{"formula": "In2PI", "sg": "P3m1, trigonal", "case": "+0.8% (0001) biaxial strain", "xc": "DFT (LDA)", "DOS within ~0.4 eV of EF [states/eV per atom]": 0.220}
{"formula": "hexagonal copper(II) selenide", "xc": "DFT (LDA)", "DOS within ~0.4 eV of EF [states/eV per atom]": 0.361}
{"formula": "Ta3Si3CGe5", "sg": "P3m1, trigonal", "xc": "DFT-PBEsol", "DOS within ~0.4 eV of EF [states/eV per atom]": 0.679}
{"formula": "chromium molybdenum nitride CrMo3N2", "sg": "C2/m, monoclinic", "case": "cell parameters taken from WMo3N2", "xc": "DFT-PBEsol", "remark": "doubtful", "DOS within ~0.4 eV of EF [states/eV per atom]": 0.744}
{"formula": "Ti3Mo3C2O4", "sg": "P-3m1", "case": "on the lattice of Ti3Mo3C2N4", "xc": "DFT (r2SCAN)", "remark": "doubtful: the average over energy may be far from the value at the Fermi level itself, and can even change the other way", "DOS within ~0.4 eV of EF [states/eV per atom]": 0.427}
{"formula": "Mo3W5N8", "sg": "C2/m", "case": "+2.4% uniaxial strain along [001], other dimensions held", "xc": "DFT-PBE", "DOS within ~0.4 eV of EF [states/eV per atom]": 0.466, "energy difference ΔE with respect to the unstrained lattice [meV per atom]": 13.72, "uniaxial stress σ (positive in tension) [GPa]": 17.94}
{"formula": "Sn3CGe2", "sg": "Cm, monoclinic", "xc": "vdW-DF-cx", "DOS within ~0.4 eV of EF [states/eV per atom]": 0.174}
{"formula": "W3SnS5Se3", "sg": "P3m1, trigonal", "case": "-4.5% strain applied along the [11-20] axis", "xc": "optB88-vdW", "DOS within ~0.4 eV of EF [states/eV per atom]": 0.180}